Calculated properties

Q: What does r2SCAN+U give for AsMoO6Sr [P312, trigonal]?
A: The volume is 13 Å³ per atom.